Simulation summary

DFT (r2SCAN) gives Zn4SSeTe2 (space group P-42m) an electron effective mass of 0.14 mₑ.
DFT (PBE) gives orthorhombic Al4GaIn2N7 (space group Imm2, No. 44) an electron effective mass of 0.20 mₑ.
DFT-LDA gives rhombohedral MoSeTe (space group R3m, No. 160) ([1-100]–[0001] shear strain: +4.5%) (remark: doubtful) an electron effective mass of 0.52 mₑ.
DFT (PBEsol) gives tetragonal ordered Sc0.75In0.125Al0.125N (space group P-42m, No. 111) an electron effective mass of 0.38 mₑ.
DFT (r2SCAN) predicts that monoclinic InP3O9 (space group Cc, No. 9) (biaxially strained by +1.6% in the (001) plane) has an electron effective mass of 0.59 mₑ.
TPSS predicts that zinc blende CdS (space group F-43m, No. 216) (biaxially strained by +3% in the (111) plane) has an electron effective mass of 0.13 mₑ. When unstrained CdS (wurtzite, P63mc) is measured, the electron mass is 0.21 m_e (300 K).
DFT (PBEsol) gives a nanosheet of AsSbSTe2 (in-plane strain: -1.5%, biaxial) an electron effective mass of 0.09 mₑ.
DFT-LDA predicts that rhombohedral ordered In0.5AlGa0.5S3 (space group R3, No. 146) has an electron effective mass of 0.16 mₑ.
DFT (PBEsol) predicts that O3-NaCoO2 (space group R-3m) has an electron effective mass of 1.08 mₑ.
DFT (PBEsol) predicts that Bi2InGaO6 (space group P-6m2) (at 6 GPa) has an electron effective mass of 0.37 mₑ.
DFT (PBEsol) predicts that elpasolite YKCs2F6 has an electron effective mass of 0.46 mₑ.
PBE+D3(BJ) predicts that InGa3Se3S (space group P3m1) has an electron effective mass of 0.12 mₑ.
DFT (PBE) gives monoclinic GeSi11 (space group Cm, No. 8) (+3.6% biaxial (001) strain at constant perpendicular cell length) an electron effective mass of 0.29 mₑ.
DFT (PBE) gives rhombohedral Cu3NaO2 (space group R-3m, No. 166) an electron effective mass of 2.66 mₑ.
PBEsol+D3 gives orthorhombic ordered GaP0.5As0.5 (space group Pmn21, No. 31) an electron effective mass of 0.07 mₑ.
revTPSS predicts that HfZrO4 (space group Pmmn) (-3% biaxial strain in the (001) plane) has an electron effective mass of 1.03 mₑ.